Relaxed structures from a DFT study of N on O's site next to Ta on Hf's site in HfO2 (Pca21)

They can include metastable forms and reference structures, such as a clean host or a free molecule. Learned potentials proposed many of the starting structures, and made any amorphous part.

A periodic cell (Hf47NO95Ta, charge +1, net moment 1 μB), relaxed in HSE06:
144
Lattice="-5.245 -10.0681 5.0615 -5.245 5.0341 -10.1229 5.245 -5.0341 -10.1229" pbc="T T T"
Hf -0.162 -1.179 -17.714
O -1.419 -4.798 -16.435
O -1.446 0.169 -16.418
N -3.295 -2.749 -15.865
O -0.743 -2.111 -15.83
Hf -2.451 -6.204 -15.18
Hf 0.167 -3.859 -15.169
Ta -2.419 -1.09 -15.175
O -3.835 -5.218 -13.918
O -1.221 -4.836 -13.911
O -3.76 -0.207 -13.942
O -1.201 0.182 -13.932
O -1.953 -2.137 -13.456
O -4.537 -7.896 -13.369
O -1.917 -7.203 -13.374
O 0.696 -2.862 -13.362
O -4.574 -2.897 -13.316
Hf -2.8 -3.848 -12.652
Hf -2.791 -8.891 -12.65
Hf -5.413 -6.212 -12.642
Hf -0.174 -6.209 -12.647
Hf 2.453 -3.862 -12.641
Hf -0.156 -1.171 -12.647
Hf -2.784 1.195 -12.625
O -4.049 -10.242 -11.383
O -1.415 -9.881 -11.382
O -4.024 -5.223 -11.387
O 1.213 -5.224 -11.383
O -1.411 -4.842 -11.388
O 3.839 -4.848 -11.377
O -4.036 -0.182 -11.398
O -1.406 0.184 -11.394
O -0.721 -2.184 -10.875
O -3.319 -7.891 -10.838
O -5.956 -7.218 -10.849
O -0.704 -7.203 -10.839
O -3.33 -2.854 -10.847
O 1.911 -2.866 -10.834
O -5.959 -2.174 -10.828
O -3.329 2.174 -10.834
Hf -2.452 -11.243 -10.112
Hf -5.043 -8.867 -10.105
Hf 0.163 -8.898 -10.123
Hf -2.446 -6.199 -10.118
Hf 2.795 -6.214 -10.114
Hf -5.073 -3.864 -10.118
Hf 0.162 -3.863 -10.125
Hf -2.453 -1.172 -10.116
Hf -5.082 1.172 -10.119
O -3.835 -5.218 -8.855
O -6.461 -4.848 -8.856
O -1.215 -4.847 -8.857
O -3.838 -0.184 -8.859
O -6.46 0.181 -8.856
O -1.215 0.188 -8.858
O -3.829 -10.252 -8.848
O -1.211 -9.878 -8.848
O 1.404 -5.224 -8.844
O 4.034 -4.842 -8.833
O -1.92 -12.241 -8.307
O -4.528 -7.89 -8.307
O 0.72 -7.897 -8.305
O -7.153 -7.209 -8.314
O -1.903 -7.204 -8.304
O 3.352 -7.214 -8.328
O -4.535 -2.859 -8.311
O 0.701 -2.871 -8.303
O -7.166 -2.167 -8.297
O -1.911 -2.174 -8.318
O -4.549 2.169 -8.299
Hf -0.169 -11.245 -7.581
Hf -2.782 -8.892 -7.579
Hf 2.459 -8.903 -7.632
Hf -5.41 -6.197 -7.582
Hf -0.169 -6.216 -7.594
Hf -8.04 -3.86 -7.584
Hf -2.787 -3.859 -7.585
Hf 2.446 -3.845 -7.604
Hf -5.412 -1.179 -7.586
Hf -0.174 -1.172 -7.585
Hf -2.796 1.175 -7.585
O -4.033 -10.255 -6.324
O 1.218 -10.232 -6.324
O -1.412 -9.886 -6.317
O 1.278 -5.296 -6.28
O -9.272 -5.222 -6.321
O -4.016 -5.222 -6.323
O -6.644 -4.839 -6.323
O -1.376 -4.847 -6.325
O -4.037 -0.182 -6.323
O -1.415 0.185 -6.322
O -0.706 -12.239 -5.775
O -3.314 -7.897 -5.77
O -5.95 -7.206 -5.784
O -0.671 -7.219 -5.782
O -8.575 -2.858 -5.777
O -3.324 -2.861 -5.783
O 1.914 -2.878 -5.786
O -5.947 -2.153 -5.774
O -0.703 -2.176 -5.773
O -3.359 2.19 -5.786
Hf 0.173 -13.925 -5.053
Hf -2.458 -11.248 -5.055
Hf -5.072 -8.888 -5.051
Hf -7.692 -6.202 -5.053
Hf -5.068 -3.853 -5.053
Hf 0.174 -3.853 -5.051
Hf -2.455 -1.175 -5.051
Hf 0.142 -8.918 -5.033
Hf -2.439 -6.207 -5.049
O -3.843 -10.264 -3.791
O -1.227 -9.895 -3.783
O -9.084 -5.227 -3.789
O -3.822 -5.217 -3.798
O -1.181 -4.866 -3.789
O -6.455 -4.846 -3.792
O -3.844 -0.178 -3.797
O -1.218 0.185 -3.787
O -1.916 -12.246 -3.25
O -1.912 -2.178 -3.25
O -4.542 -7.899 -3.247
O -7.166 -7.206 -3.249
O -1.922 -7.213 -3.247
O -4.535 -2.859 -3.248
O 0.708 -2.882 -3.247
Hf -2.801 -8.9 -2.52
Hf -5.418 -6.213 -2.523
Hf -0.177 -6.235 -2.501
Hf -2.79 -3.86 -2.518
Hf -0.169 -1.177 -2.523
O -4.033 -10.263 -1.259
O -1.409 -9.886 -1.258
O -4.039 -5.222 -1.267
O -1.416 -4.854 -1.257
O -3.335 -7.903 -0.716
O -5.961 -7.212 -0.718
O -3.328 -2.867 -0.711
O -0.706 -2.175 -0.724
Hf -2.455 -11.244 0.006
Hf -5.08 -8.896 0.011
Hf -2.462 -6.219 0.008
O -3.839 -10.266 1.271
O -3.847 -5.232 1.259
O -4.542 -7.9 1.815

A periodic cell (Hf47NO95Ta), relaxed in HSE06:
144
Lattice="-5.245 -10.0681 5.0615 -5.245 5.0341 -10.1229 5.245 -5.0341 -10.1229" pbc="T T T"
Hf -0.152 -1.156 -17.691
O -1.417 -4.861 -16.444
O -1.417 0.208 -16.421
O -0.733 -2.196 -15.906
Hf -2.458 -6.222 -15.165
Hf 0.168 -3.862 -15.181
Hf -2.45 -1.183 -15.181
O -1.142 0.207 -13.965
O -3.839 -5.215 -13.912
O -1.219 -4.837 -13.912
O -3.812 -0.174 -13.914
O -4.524 -7.878 -13.406
O -4.531 -2.855 -13.375
O 0.702 -2.86 -13.372
O -1.919 -2.145 -13.359
O -1.926 -7.196 -13.347
Hf -5.399 -6.216 -12.658
Hf -2.82 -8.922 -12.626
Hf -0.179 -6.213 -12.644
Hf -2.79 -3.851 -12.648
Hf 2.451 -3.857 -12.649
Hf -0.158 -1.175 -12.643
Hf -2.795 1.185 -12.64
O -1.384 -9.865 -11.39
O -4.033 -5.225 -11.383
O 1.212 -5.22 -11.384
O -1.408 -4.835 -11.382
O 3.836 -4.846 -11.384
O -4.035 -0.189 -11.382
O -1.409 0.185 -11.406
N -4.078 -10.194 -11.336
O -5.958 -2.191 -10.855
O -3.36 -7.879 -10.793
O -5.914 -7.321 -10.838
O -0.712 -7.2 -10.826
O -3.328 -2.864 -10.837
O 1.916 -2.861 -10.838
O -0.702 -2.166 -10.836
O -3.33 2.17 -10.843
Ta -5.034 -8.948 -10.159
Hf -2.473 -11.219 -10.14
Hf 0.172 -8.895 -10.118
Hf -2.446 -6.193 -10.108
Hf 2.794 -6.211 -10.108
Hf -5.072 -3.862 -10.111
Hf 0.172 -3.859 -10.117
Hf -2.452 -1.173 -10.119
Hf -5.078 1.177 -10.109
O -1.222 -9.873 -8.858
O 1.406 -5.219 -8.854
O -6.447 -4.864 -8.857
O -3.836 -0.188 -8.854
O -6.46 0.181 -8.853
O -1.212 0.186 -8.864
O -3.842 -10.235 -8.837
O -3.833 -5.219 -8.85
O -1.212 -4.84 -8.85
O 4.031 -4.837 -8.846
O -4.547 -7.915 -8.383
O -1.929 -12.231 -8.301
O 0.696 -7.9 -8.305
O -7.163 -7.205 -8.303
O -1.924 -7.192 -8.298
O 3.312 -7.206 -8.309
O -4.54 -2.863 -8.31
O 0.71 -2.859 -8.309
O -7.157 -2.183 -8.318
O -1.918 -2.17 -8.309
O -4.539 2.174 -8.309
Hf -0.179 -11.246 -7.591
Hf -2.785 -8.886 -7.586
Hf 2.452 -8.893 -7.582
Hf -5.403 -6.224 -7.594
Hf -0.168 -6.209 -7.584
Hf -8.037 -3.864 -7.591
Hf -2.792 -3.855 -7.58
Hf 2.453 -3.857 -7.589
Hf -5.419 -1.177 -7.581
Hf -0.171 -1.174 -7.586
Hf -2.798 1.18 -7.585
O -4.028 -10.253 -6.317
O 1.206 -10.259 -6.321
O -1.412 -9.877 -6.321
O -9.274 -5.226 -6.335
O -4.032 -5.224 -6.325
O 1.215 -5.223 -6.322
O -6.649 -4.853 -6.333
O -1.407 -4.844 -6.319
O -4.034 -0.192 -6.325
O -1.411 0.186 -6.328
O -0.707 -12.24 -5.78
O -3.342 -7.882 -5.804
O 1.909 -7.897 -5.777
O -5.95 -7.217 -5.794
O -0.709 -7.206 -5.779
O -8.571 -2.866 -5.793
O -3.33 -2.863 -5.776
O 1.916 -2.859 -5.781
O -5.954 -2.177 -5.771
O -0.706 -2.174 -5.78
O -3.33 2.164 -5.776
Hf 0.172 -13.93 -5.062
Hf -2.449 -11.246 -5.054
Hf -5.072 -8.895 -5.052
Hf 0.169 -8.895 -5.058
Hf -7.693 -6.207 -5.062
Hf -2.45 -6.209 -5.056
Hf -5.078 -3.864 -5.053
Hf 0.172 -3.859 -5.055
Hf -2.455 -1.173 -5.056
O -3.829 -10.254 -3.791
O -1.206 -9.883 -3.787
O -9.081 -5.226 -3.811
O -3.832 -5.221 -3.793
O -6.462 -4.854 -3.798
O -1.205 -4.851 -3.791
O -3.839 -0.19 -3.793
O -1.214 0.188 -3.795
O -4.528 -7.898 -3.252
O -7.156 -7.21 -3.257
O -1.914 -7.214 -3.253
O -1.917 -2.174 -3.251
O -1.911 -12.238 -3.239
O -4.542 -2.866 -3.243
O 0.706 -2.858 -3.25
Hf -2.787 -8.902 -2.516
Hf -5.413 -6.209 -2.526
Hf -0.168 -6.211 -2.523
Hf -2.793 -3.859 -2.522
Hf -0.176 -1.175 -2.525
O -4.035 -10.256 -1.263
O -1.405 -9.939 -1.255
O -4.022 -5.229 -1.262
O -1.408 -4.851 -1.26
O -3.324 -7.904 -0.716
O -5.957 -7.204 -0.727
O -3.331 -2.862 -0.718
O -0.708 -2.174 -0.721
Hf -2.457 -11.259 0.019
Hf -5.081 -8.889 0
Hf -2.454 -6.21 0.006
O -3.83 -10.261 1.257
O -3.838 -5.223 1.268
O -4.543 -7.9 1.809

A periodic cell (Hf47NO95Ta, charge -1, net moment 1 μB), relaxed in HSE06:
144
Lattice="-5.245 -10.0681 5.0615 -5.245 5.0341 -10.1229 5.245 -5.0341 -10.1229" pbc="T T T"
Hf -0.173 -1.17 -17.708
O -1.408 -4.833 -16.447
O -1.41 0.189 -16.446
O -0.704 -2.166 -15.883
Ta -4.995 -8.927 -15.163
Hf -2.451 -6.191 -15.182
Hf 0.175 -3.859 -15.177
Hf -2.451 -1.169 -15.173
O -3.839 -5.222 -13.915
O -1.213 -4.833 -13.907
O -3.835 -0.185 -13.911
O -1.21 0.188 -13.913
O -4.533 -7.915 -13.418
O -1.929 -7.201 -13.373
O -4.54 -2.861 -13.369
O 0.707 -2.862 -13.368
O -1.923 -2.167 -13.36
Hf -2.794 -8.903 -12.65
Hf -5.411 -6.214 -12.655
Hf -0.176 -6.213 -12.649
Hf -2.795 -3.857 -12.644
Hf 2.461 -3.87 -12.643
Hf -0.168 -1.177 -12.646
Hf -2.802 1.187 -12.638
O -4.036 -10.252 -11.358
O -1.414 -9.879 -11.383
O -4.036 -5.222 -11.387
O 1.197 -5.223 -11.385
O 3.806 -4.879 -11.39
O -1.417 -4.849 -11.381
O -4.036 -0.196 -11.385
O -1.41 0.185 -11.388
O -3.337 -7.888 -10.855
O -5.944 -7.213 -10.855
O -0.712 -7.21 -10.84
O -3.328 -2.866 -10.836
O 1.909 -2.868 -10.84
O -5.95 -2.18 -10.841
O -0.707 -2.174 -10.841
O -3.323 2.152 -10.819
Hf -2.448 -11.246 -10.11
Hf -5.074 -8.894 -10.108
Hf 0.169 -8.902 -10.115
Hf -2.454 -6.214 -10.117
Hf 2.799 -6.209 -10.118
Hf -5.08 -3.863 -10.113
Hf 0.167 -3.862 -10.119
Hf -2.456 -1.172 -10.12
Hf -5.078 1.172 -10.112
O -3.832 -5.222 -8.856
O 1.406 -5.223 -8.855
O -6.458 -4.861 -8.867
O -1.213 -4.848 -8.854
O 4.034 -4.826 -8.857
O -3.836 -0.2 -8.852
O -6.463 0.193 -8.853
O -1.214 0.187 -8.863
O -3.83 -10.254 -8.846
O -1.206 -9.889 -8.845
O -1.919 -12.243 -8.305
O -4.531 -7.893 -8.31
O 0.706 -7.888 -8.312
O -7.157 -7.209 -8.318
O -1.915 -7.21 -8.312
O 3.324 -7.192 -8.298
O -4.539 -2.868 -8.305
O 0.71 -2.863 -8.315
O -7.152 -2.165 -8.306
O -1.914 -2.176 -8.317
O -4.559 2.15 -8.29
Hf -0.156 -11.272 -7.567
Hf -2.786 -8.901 -7.579
Hf 2.451 -8.886 -7.588
Hf -5.415 -6.205 -7.586
Hf -0.167 -6.204 -7.587
Hf -8.077 -3.891 -7.564
Hf -2.791 -3.859 -7.587
Hf 2.457 -3.864 -7.593
Hf -5.423 -1.178 -7.585
Hf -0.17 -1.174 -7.598
Hf -2.797 1.181 -7.589
O -4.035 -10.255 -6.326
O 1.206 -10.217 -6.329
O -1.412 -9.898 -6.314
N -9.28 -5.179 -6.294
O -4.015 -5.229 -6.326
O 1.213 -5.218 -6.321
O -6.608 -4.811 -6.333
O -1.405 -4.843 -6.323
O -4.03 -0.187 -6.32
O -1.405 0.185 -6.332
O -0.697 -12.283 -5.792
O -3.329 -7.896 -5.779
O 1.916 -7.884 -5.772
O -5.964 -7.199 -5.793
O -0.711 -7.209 -5.789
O -3.328 -2.862 -5.784
O 1.921 -2.865 -5.776
O -8.601 -2.767 -5.83
O -5.941 -2.152 -5.76
O -0.702 -2.173 -5.791
O -3.326 2.171 -5.772
Hf -2.438 -11.27 -5.057
Hf -5.083 -8.885 -5.065
Hf 0.167 -8.886 -5.056
Hf -7.736 -6.162 -5.088
Hf -2.453 -6.203 -5.058
Hf -5.073 -3.856 -5.062
Hf 0.173 -3.847 -5.043
Hf -2.444 -1.178 -5.047
O -3.835 -10.259 -3.81
O -1.205 -9.889 -3.796
O -3.841 -5.22 -3.796
O -1.213 -4.854 -3.794
O -6.479 -4.837 -3.802
O -3.837 -0.191 -3.79
O -1.211 0.199 -3.797
O -9.101 -5.275 -3.717
O -4.543 -7.896 -3.259
O -1.913 -7.215 -3.262
O -1.933 -2.186 -3.266
O -1.919 -12.23 -3.233
O -7.17 -7.205 -3.237
O -4.554 -2.868 -3.242
O 0.705 -2.859 -3.238
Hf -2.794 -8.901 -2.541
Hf -5.433 -6.213 -2.534
Hf -0.176 -6.209 -2.521
Hf -2.794 -3.854 -2.519
Hf -0.142 -1.134 -2.486
O -4.026 -10.262 -1.286
O -1.405 -9.885 -1.276
O -4.046 -5.227 -1.262
O -1.421 -4.866 -1.262
O -3.325 -7.901 -0.746
O -5.956 -7.207 -0.727
O -3.34 -2.862 -0.718
O -0.73 -2.207 -0.713
Hf -2.449 -11.242 -0.004
Hf -5.073 -8.899 -0.013
Hf -2.459 -6.226 0.021
O -3.841 -10.258 1.228
O -3.83 -5.211 1.269
O -4.526 -7.874 1.75

A periodic cell (Hf47NO95Ta, charge +1, net moment 1 μB), relaxed in DD-r2SCAN (21.2% exact exchange):
144
Lattice="-5.2256 -10.0338 5.043 -5.2256 5.0169 -10.086 5.2256 -5.0169 -10.086" pbc="T T T"
Hf -0.161 -1.172 -17.652
O -1.406 -4.776 -16.38
O -1.431 0.175 -16.361
N -3.275 -2.748 -15.798
O -0.734 -2.096 -15.761
Hf -2.443 -6.18 -15.128
Hf 0.166 -3.846 -15.116
Ta -2.409 -1.082 -15.12
O -3.828 -5.205 -13.87
O -1.224 -4.813 -13.864
O -3.757 -0.212 -13.892
O -1.206 0.188 -13.883
O -1.95 -2.123 -13.395
O -4.527 -7.876 -13.31
O -1.917 -7.17 -13.315
O -4.563 -2.893 -13.258
O 0.687 -2.86 -13.303
Hf -2.779 -8.862 -12.607
Hf -5.392 -6.188 -12.598
Hf -0.173 -6.185 -12.604
Hf -2.789 -3.837 -12.608
Hf 2.445 -3.85 -12.597
Hf -0.155 -1.165 -12.603
Hf -2.773 1.189 -12.581
O -4.013 -0.186 -11.358
O -1.393 0.19 -11.354
O -4.025 -10.212 -11.344
O -1.401 -9.841 -11.345
O -4.002 -5.211 -11.349
O 1.216 -5.212 -11.344
O -1.398 -4.819 -11.349
O 3.833 -4.825 -11.339
O -3.301 -7.871 -10.788
O -5.928 -7.185 -10.799
O -0.695 -7.17 -10.79
O -3.311 -2.851 -10.797
O 1.91 -2.863 -10.784
O -5.93 -2.158 -10.78
O -0.711 -2.168 -10.824
O -3.31 2.159 -10.784
Hf -2.444 -11.202 -10.078
Hf 0.162 -8.869 -10.089
Hf -5.025 -8.839 -10.071
Hf -2.438 -6.175 -10.084
Hf 2.784 -6.19 -10.08
Hf -5.055 -3.851 -10.084
Hf 0.161 -3.851 -10.089
Hf -2.445 -1.165 -10.081
Hf -5.064 1.167 -10.085
O -3.823 -10.222 -8.819
O -1.215 -9.838 -8.82
O -3.829 -5.205 -8.826
O 1.392 -5.211 -8.814
O -6.444 -4.824 -8.827
O -1.218 -4.824 -8.827
O 4.012 -4.819 -8.804
O -3.831 -0.188 -8.829
O -6.443 0.186 -8.828
O -1.219 0.194 -8.829
O -1.919 -12.191 -8.267
O -4.519 -7.871 -8.267
O 0.71 -7.876 -8.265
O -7.133 -7.176 -8.273
O -1.903 -7.171 -8.263
O 3.333 -7.182 -8.289
O -4.525 -2.856 -8.27
O 0.692 -2.868 -8.262
O -7.146 -2.152 -8.257
O -1.911 -2.158 -8.277
O -4.539 2.155 -8.258
Hf -0.168 -11.204 -7.557
Hf -2.772 -8.863 -7.554
Hf 2.45 -8.874 -7.608
Hf -5.389 -6.173 -7.557
Hf -0.168 -6.192 -7.569
Hf -8.009 -3.848 -7.56
Hf -2.777 -3.847 -7.56
Hf 2.438 -3.833 -7.578
Hf -5.392 -1.172 -7.56
Hf -0.173 -1.165 -7.559
Hf -2.785 1.17 -7.56
O -4.011 -10.226 -6.304
O 1.22 -10.203 -6.304
O -1.399 -9.847 -6.297
O 1.282 -5.282 -6.261
O -9.23 -5.209 -6.301
O -3.994 -5.209 -6.303
O -6.611 -4.816 -6.304
O -1.363 -4.824 -6.305
O -4.014 -0.186 -6.302
O -1.402 0.191 -6.302
O -5.922 -7.174 -5.753
O -0.663 -7.185 -5.751
O -3.305 -2.858 -5.752
O 1.914 -2.875 -5.754
O -3.34 2.176 -5.755
O -0.697 -12.189 -5.744
O -3.296 -7.877 -5.739
O -8.537 -2.855 -5.746
O -0.694 -2.16 -5.742
O -5.918 -2.138 -5.743
Hf 0.171 -13.879 -5.037
Hf -2.45 -11.207 -5.039
Hf -5.054 -8.86 -5.036
Hf 0.139 -8.89 -5.017
Hf -7.664 -6.178 -5.037
Hf -2.431 -6.184 -5.034
Hf -5.05 -3.841 -5.037
Hf 0.172 -3.84 -5.035
Hf -2.447 -1.168 -5.035
O -3.836 -10.234 -3.78
O -1.23 -9.855 -3.772
O -9.058 -5.215 -3.778
O -3.817 -5.205 -3.787
O -6.439 -4.823 -3.782
O -1.185 -4.841 -3.778
O -3.837 -0.182 -3.786
O -1.221 0.191 -3.777
O -1.916 -12.196 -3.228
O -4.531 -7.879 -3.225
O -7.145 -7.173 -3.228
O -1.921 -7.18 -3.226
O -4.525 -2.856 -3.226
O 0.699 -2.879 -3.225
O -1.912 -2.162 -3.229
Hf -2.789 -8.871 -2.513
Hf -5.396 -6.189 -2.517
Hf -0.175 -6.209 -2.496
Hf -2.778 -3.849 -2.513
Hf -0.168 -1.17 -2.516
O -4.011 -10.233 -1.257
O -1.396 -9.845 -1.257
O -4.015 -5.21 -1.265
O -1.402 -4.831 -1.257
O -3.315 -7.883 -0.703
O -5.932 -7.179 -0.706
O -3.308 -2.865 -0.698
O -0.696 -2.159 -0.712
Hf -2.446 -11.202 0.004
Hf -5.062 -8.867 0.008
Hf -2.452 -6.195 0.004
O -3.832 -10.235 1.263
O -3.841 -5.22 1.251
O -4.532 -7.88 1.819

A periodic cell (Hf47NO95Ta), relaxed in DD-r2SCAN (21.2% exact exchange):
144
Lattice="-5.2256 -10.0338 5.043 -5.2256 5.0169 -10.086 5.2256 -5.0169 -10.086" pbc="T T T"
Hf -0.151 -1.15 -17.629
O -1.405 -4.838 -16.386
O -1.406 0.214 -16.362
O -0.725 -2.181 -15.838
Hf -2.45 -6.197 -15.112
Hf 0.166 -3.85 -15.127
Hf -2.443 -1.177 -15.127
O -3.832 -5.201 -13.864
O -1.222 -4.814 -13.864
O -3.807 -0.179 -13.865
O -1.147 0.213 -13.914
O -4.512 -7.856 -13.35
O -1.925 -7.163 -13.288
O -4.521 -2.851 -13.316
O 0.693 -2.857 -13.313
O -1.918 -2.13 -13.3
Hf -2.808 -8.892 -12.583
Hf -5.378 -6.192 -12.614
Hf -0.177 -6.188 -12.6
Hf -2.779 -3.839 -12.604
Hf 2.443 -3.845 -12.604
Hf -0.157 -1.168 -12.598
Hf -2.782 1.179 -12.597
O -1.372 -9.825 -11.351
O -1.396 0.191 -11.365
N -4.059 -10.162 -11.297
O -4.011 -5.212 -11.344
O 1.215 -5.207 -11.344
O -1.395 -4.812 -11.343
O 3.83 -4.823 -11.345
O -4.011 -0.193 -11.343
O -5.889 -7.287 -10.79
O -0.703 -7.167 -10.776
O -3.309 -2.86 -10.787
O 1.915 -2.857 -10.788
O -5.93 -2.174 -10.805
O -0.694 -2.151 -10.785
O -3.311 2.156 -10.794
O -3.343 -7.857 -10.744
Hf -2.463 -11.179 -10.103
Ta -5.017 -8.919 -10.122
Hf 0.171 -8.865 -10.083
Hf -2.438 -6.169 -10.074
Hf 2.783 -6.187 -10.073
Hf -5.055 -3.849 -10.077
Hf 0.171 -3.847 -10.082
Hf -2.444 -1.166 -10.083
Hf -5.059 1.172 -10.074
O -3.835 -10.204 -8.806
O -1.225 -9.833 -8.827
O -3.826 -5.206 -8.82
O 1.393 -5.206 -8.824
O -6.431 -4.84 -8.827
O -1.216 -4.817 -8.82
O 4.009 -4.814 -8.816
O -3.83 -0.192 -8.824
O -6.443 0.188 -8.823
O -1.216 0.192 -8.833
O -1.928 -12.181 -8.26
O -4.535 -7.893 -8.341
O 0.688 -7.88 -8.264
O -7.142 -7.173 -8.264
O -1.923 -7.159 -8.257
O 3.293 -7.172 -8.268
O -4.529 -2.859 -8.27
O 0.701 -2.856 -8.268
O -7.137 -2.167 -8.278
O -1.918 -2.154 -8.268
O -4.529 2.16 -8.268
Hf -0.177 -11.204 -7.565
Hf -2.774 -8.856 -7.56
Hf 2.444 -8.863 -7.556
Hf -5.383 -6.2 -7.567
Hf -0.167 -6.185 -7.558
Hf -8.006 -3.852 -7.566
Hf -2.781 -3.843 -7.554
Hf 2.444 -3.845 -7.562
Hf -5.398 -1.17 -7.555
Hf -0.17 -1.167 -7.56
Hf -2.787 1.175 -7.559
O -4.006 -10.222 -6.296
O 1.209 -10.229 -6.3
O -1.399 -9.836 -6.3
O -9.232 -5.213 -6.314
O -4.01 -5.21 -6.304
O 1.218 -5.21 -6.302
O -6.617 -4.829 -6.312
O -1.395 -4.821 -6.299
O -4.012 -0.196 -6.304
O -1.398 0.192 -6.307
O -3.323 -7.861 -5.771
O -5.922 -7.184 -5.762
O -8.533 -2.863 -5.763
O -0.698 -12.19 -5.749
O 1.907 -7.876 -5.746
O -0.7 -7.173 -5.747
O -3.312 -2.859 -5.744
O 1.914 -2.856 -5.75
O -5.925 -2.161 -5.74
O -0.698 -2.158 -5.748
O -3.311 2.151 -5.743
Hf 0.171 -13.884 -5.046
Hf -2.441 -11.204 -5.037
Hf -5.054 -8.865 -5.035
Hf 0.167 -8.866 -5.041
Hf -7.665 -6.183 -5.046
Hf -2.442 -6.184 -5.039
Hf -5.06 -3.851 -5.036
Hf 0.17 -3.847 -5.038
Hf -2.447 -1.166 -5.039
O -3.823 -10.224 -3.779
O -1.21 -9.843 -3.776
O -9.055 -5.213 -3.8
O -3.826 -5.208 -3.782
O -6.446 -4.83 -3.786
O -1.209 -4.828 -3.78
O -3.832 -0.194 -3.781
O -1.217 0.194 -3.784
O -1.91 -12.188 -3.217
O -4.518 -7.877 -3.229
O -7.135 -7.177 -3.234
O -1.914 -7.181 -3.231
O -4.532 -2.863 -3.22
O 0.698 -2.855 -3.227
O -1.916 -2.159 -3.229
Hf -2.776 -8.872 -2.508
Hf -5.392 -6.185 -2.518
Hf -0.167 -6.186 -2.516
Hf -2.782 -3.847 -2.514
Hf -0.174 -1.168 -2.518
O -4.012 -10.227 -1.26
O -1.392 -9.896 -1.252
O -4 -5.216 -1.26
O -1.394 -4.827 -1.257
O -3.306 -7.884 -0.703
O -5.928 -7.171 -0.713
O -3.312 -2.858 -0.705
O -0.699 -2.157 -0.707
Hf -2.448 -11.218 0.015
Hf -5.063 -8.86 -0.001
Hf -2.445 -6.186 0.004
O -3.824 -10.232 1.251
O -3.832 -5.21 1.261
O -4.532 -7.879 1.813
